Simulation summary

Formula, Space group, Functional, Compression modulus [GPa]
NaBeAs, "F-43m, #216", PET-MAD-S 1.6 (machine-learned potential), 62
CdHgS2, "P3m1, #156", PW91, 64
Ge9Sn, R3m, PET-OMAD-S (machine-learned potential), 59
CuMgS2, "P-4m2, #115", PET-OMat-S (machine-learned potential), 65